Simulation summary

wurtzite AlN, antisite Al on the N sublattice, charge +1, spin 3/2, about C3v symmetry, nucleus: Al with 4 Al at 2.37 to 2.39 Å, part of the defect and with the most spin by HSE (remark: the isotropic part lacks core polarization) → aluminum-27 A-tensor principal value closest to zero 61.4 MHz, intermediate-magnitude principal value of the ²⁷Al hyperfine tensor 63.4 MHz, ²⁷Al principal hyperfine constant A$_{ii}$ (largest in magnitude) 63.4 MHz
α-Al2O3 (R-3c), Cr on Al's site, charge 0, spin 3/2, about C3 symmetry, nucleus: Al with 6 O at 1.85 to 1.97 Å, 2.8 Å from the atom with the most spin, mean of 3 alike by HSE (remark: the isotropic part lacks core polarization) → aluminum-27 A-tensor principal value closest to zero 2.45 MHz, intermediate-magnitude principal value of the ²⁷Al hyperfine tensor 2.49 MHz, ²⁷Al principal hyperfine constant A$_{ii}$ (largest in magnitude) 5.20 MHz
low quartz (SiO$_2$), Al–H defect pair (Al$_{Si}$–H$_{i}$), charge -1, spin 1/2, about C1 symmetry, nucleus: Al with 4 O at 1.72 to 1.73 Å, part of the defect, 2.44 Å from the atom with the most spin by HSE (remark: this charge is never the stable one; the isotropic part lacks core polarization) → aluminum-27 A-tensor principal value closest to zero -4.96 MHz, intermediate-magnitude principal value of the ²⁷Al hyperfine tensor -7.50 MHz, ²⁷Al principal hyperfine constant A$_{ii}$ (largest in magnitude) -7.60 MHz
wurtzite GaN, Al–N defect pair (Al$_{Ga}$–N$_{i}$), charge +1, spin 1, about Cs symmetry, nucleus: Al with 4 N at 1.85 to 1.90 Å, part of the defect, 2.69 Å from the atom with the most spin by HSE (remark: the isotropic part lacks core polarization) → aluminum-27 A-tensor principal value closest to zero 22.2 MHz, intermediate-magnitude principal value of the ²⁷Al hyperfine tensor 22.8 MHz, ²⁷Al principal hyperfine constant A$_{ii}$ (largest in magnitude) 35.3 MHz
Hf1 O4 Zr1 (Pc, No. 7), Al substitutional on Hf, polar orthorhombic phase, Hf and Zr in alternate (001) planes, charge +1, spin 1, about C1 symmetry, nucleus: Al with 5 O at 1.84 to 1.94 Å, part of the defect, 1.94 Å from the atom with the most spin by HSE (remark: a lower, rearranged state exists; the isotropic part lacks core polarization) → aluminum-27 A-tensor principal value closest to zero -14.6 MHz, intermediate-magnitude principal value of the ²⁷Al hyperfine tensor -15.3 MHz, ²⁷Al principal hyperfine constant A$_{ii}$ (largest in magnitude) -16.1 MHz
monoclinic Ga$_2$O$_3$, Al–vacancy defect pair (Al$_{Ga}$–V$_{Ga}$), charge -1, spin 1, on the Ga site with 4 O at a mean 1.84 Å and the Ga site with 4 O at a mean 1.84 Å, about C2h symmetry, nucleus: Al with 6 O at 1.91 to 1.98 Å, part of the defect, 3.73 Å from the atom with the most spin by HSE (remark: the isotropic part lacks core polarization) → aluminum-27 A-tensor principal value closest to zero 0.18 MHz, intermediate-magnitude principal value of the ²⁷Al hyperfine tensor -1.00 MHz, ²⁷Al principal hyperfine constant A$_{ii}$ (largest in magnitude) -1.01 MHz
monoclinic HfO$_2$ (P2$_1$/c, No. 14), Al–N defect pair (Al$_{Hf}$–N$_{O}$), charge +1, spin 1/2, on the O site with 3 Hf at a mean 2.08 Å, about C1 symmetry, nucleus: Al with 4 O at 1.86 to 1.89 Å and 1 N at 1.88 Å, part of the defect, 1.88 Å from the atom with the most spin by HSE (remark: this charge is never the stable one; the isotropic part lacks core polarization) → aluminum-27 A-tensor principal value closest to zero -26.6 MHz, intermediate-magnitude principal value of the ²⁷Al hyperfine tensor -29.9 MHz, ²⁷Al principal hyperfine constant A$_{ii}$ (largest in magnitude) -30.4 MHz
diamond cubic Si (Fd-3m), Al on Si's site next to interstitial Cr, charge 0, spin 5/2, about C3v symmetry, nucleus: Al with 4 Si at 2.36 to 2.49 Å and 1 Cr at 2.51 Å, part of the defect, 2.51 Å from the atom with the most spin by HSE (remark: the isotropic part lacks core polarization) → aluminum-27 A-tensor principal value closest to zero -7.42 MHz, intermediate-magnitude principal value of the ²⁷Al hyperfine tensor -7.92 MHz, ²⁷Al principal hyperfine constant A$_{ii}$ (largest in magnitude) -7.92 MHz